{"formula": "GaIn₃ScN₅", "sg": "R3m", "xc": "AM05", "orientationally averaged effective hole mass (harmonic average) [m_0]": 0.545}
{"formula": "Pd2SeTe3", "sg": "P21", "xc": "MS-PBEl", "remark": "doubtful: it includes the strain energy of another functional's geometry", "enthalpy of formation [eV/atom]": -0.27}
{"formula": "VPd3", "sg": "Pm-3m", "case": "Co substituting for Pd, 1 in 24", "xc": "r2SCAN+rVV10", "remark": "doubtful: the cells may be in different spin or electronic states, so their differences needn't come from the stated change", "mean density of states in a window of roughly ±0.4 eV centred on E_F [states/eV per atom]": 0.886, "spin polarization near the Fermi level [%]": 52.08, "largest on-site spin moment [μ_B]": 2.059}
{"formula": "Y₂NBi", "sg": "P4/nmm", "case": "(100) slab, 6.8-Å-thick slab", "xc": "MACE-MPA-0 (machine-learned potential)", "γ_surf [J/m^2]": 0.97}
{"formula": "Nb₄Ni₂S₈TeSe₃", "sg": "P1", "xc": "r2SCAN+D3(BJ)", "density [g/cm^3]": 5.101, "mean nearest-neighbor separation [Å]": 2.352, "length of lattice vector a [Å]": 6.368, "unit cell dimension b [Å]": 6.643, "cell length c [Å]": 9.174, "mean nearest-neighbour (NN) distance of selenium for a coordination number of 3 [Å]": 2.521}
{"formula": "Al₂Ga₃BAs₆", "sg": "C2", "case": "V_{Ga}⁰ center (site 2 of 3), simulation box of 72 atoms", "xc": "hybrid DFT (HSE06)", "calculated largest energy gap near the Fermi level [eV]": 1.160, "calculated energy of the lowest unoccupied state relative to the highest occupied state [eV]": 0.000}
{"formula": "Sn₂VTiS₈", "sg": "P2/m", "xc": "HSE06+D3(BJ)", "magnetic moment per atom [Bohr magnetons per atom]": 0.08}
{"formula": "RhBa₆Sb₂", "sg": "P31m", "case": "Rhᵢ⁰ center, 27-atom supercell, elemental reference states", "xc": "PET-OMAD-S (machine-learned potential)", "formation enthalpy [eV]": -0.47}
{"formula": "SmNa₃Br₆", "sg": "R-3", "xc": "DFT (PBEsol)", "enthalpy of formation [eV/atom]": -1.73}
{"formula": "Sr6CSeCl6", "sg": "P4/mmm", "xc": "DFT (r2SCAN)", "length of lattice vector a [Å]": 5.938, "cell length c [Å]": 11.91}
{"formula": "Nb2Co3Sn", "sg": "P63/mmc", "case": "(10-10) surface, 8.6 Å film", "xc": "r2SCAN+rVV10", "mean density of states in a window of roughly ±0.2 eV centred on E_F [states/eV per atom]": 1.139}
{"formula": "Pb₅SrTe₆", "sg": "P-31m", "xc": "mBJ", "m_e* [m_0]": 0.21}
{"formula": "SnPbSe₂", "sg": "R-3m", "case": "(11-20) slab, 4.3-Å-thick slab", "xc": "DFT (r2SCAN)", "VBM depth below vacuum [eV]": 4.83}
{"formula": "GaRu₃Sc₄", "sg": "R-3m", "case": "(10-10) slab, 5.2-Å-thick slab", "xc": "WC", "mean density of states in a window of roughly ±0.2 eV centred on E_F [states/eV per atom]": 0.630}
{"formula": "VNbO₅", "sg": "P2₁/m", "case": "(010) slab, 7.4-Å-thick slab", "xc": "PBEsol+U", "EA [eV]": 4.61}
{"formula": "In₆Ir₄Ba", "sg": "I-42m", "case": "(100) slab, 10.5-Å-thick slab", "xc": "MS-PBEl", "mean density of states in a window of roughly ±0.2 eV centred on E_F [states/eV per atom]": 0.678}
{"formula": "TaLa₂N₃O", "sg": "Immm", "case": "Taᵢ⁰ center, simulation box of 35 atoms", "xc": "hybrid DFT (HSE06)", "calculated largest energy gap near the Fermi level [eV]": 1.099, "calculated energy of the lowest unoccupied state relative to the highest occupied state [eV]": 0.000}
{"formula": "HgCdS₂", "sg": "Pna2₁", "case": "(100) slab, 10.8-Å-thick slab", "xc": "DFT (PBEsol)", "γ_surf [J/m^2]": 0.29}
{"formula": "SnAuMg₂", "sg": "P4/mmm", "xc": "DFT (LDA)", "remark": "doubtful", "mean density of states in a window of roughly ±0.2 eV centred on E_F [states/eV per atom]": 0.314}
{"formula": "Bi₂Ba₂S₅", "sg": "C2/m", "case": "(110) slab, 9.7-Å-thick slab", "xc": "vdW-DF-cx", "remark": "doubtful: it includes the strain energy of another functional's geometry", "γ_surf [J/m^2]": 0.50}
{"formula": "Ga₄Rh₃", "sg": "R-3m", "xc": "WC", "mean density of states in a window of roughly ±0.4 eV centred on E_F [states/eV per atom]": 0.442}
{"formula": "Ni₅Pd₇", "sg": "C2/m", "xc": "MACE-MPA-0 (machine-learned potential)", "remark": "without LO-TO splitting", "ω_max(Γ) [cm⁻¹]": 235}
{"formula": "Zn₂HgTe₃", "sg": "P3m1", "case": "(11-20) slab, 6.6-Å-thick slab", "xc": "DFT (LDA)", "remark": "doubtful: it includes the strain energy of another functional's geometry", "γ_surf [J/m^2]": 0.39}
{"formula": "Rb2CoS2", "sg": "Ibam", "case": "P substituting for S, 5% P", "xc": "hybrid DFT (HSE06)", "remark": "not the ground state", "total spin magnetic moment of the cell [μ_B]": 29, "largest on-site spin moment [μ_B]": 2.496}
{"formula": "GaIrY", "sg": "Pnma", "case": "(001) slab, 11.5-Å-thick slab", "xc": "SCAN+rVV10", "remark": "doubtful: it includes the strain energy of another functional's geometry", "γ_surf [J/m^2]": 1.83}
{"formula": "Ti₈Ge₄AlSnPb₂", "sg": "C2/m", "xc": "DFT (r2SCAN)", "enthalpy of formation [eV/atom]": -0.26}
{"formula": "Ni₂La₃N₃SbP", "sg": "Cmcm", "xc": "DFT (PBEsol)", "enthalpy of formation [eV/atom]": -1.07}
{"formula": "Tl2ZrF6", "sg": "P-3m1", "xc": "hybrid DFT (HSE06)", "calculated band gap E_g [eV]": 6.17}
{"formula": "Al₈Ni₄Co₂RuIr", "sg": "Fmm2", "xc": "DFT (r2SCAN)", "remark": "doubtful: it includes the strain energy of another functional's geometry", "mixing enthalpy with respect to Pmm2 RuCoNi₂Al₄ and Pmm2 IrCoNi₂Al₄ [meV per atom]": -17.11}
{"formula": "MoCoGe", "sg": "Pnma", "case": "(001) surface, 13.9 Å film", "xc": "hybrid DFT (HSE06)", "remark": "doubtful: it includes the strain energy of another functional's geometry", "γ_surf [J/m^2]": 2.45}
{"formula": "SnSr₂S₃", "sg": "C2/c", "case": "(100) slab, 12.6-Å-thick slab", "xc": "hybrid DFT (HSE06)", "remark": "doubtful: it includes the strain energy of another functional's geometry", "γ_surf [J/m^2]": 0.80}
{"formula": "In₂PdRh", "sg": "P4/mmm", "case": "Cᵢ⁰ center, simulation box of 32 atoms", "xc": "DFT (PBEsol)", "mean density of states in a window of roughly ±0.4 eV centred on E_F [states/eV per atom]": 0.405}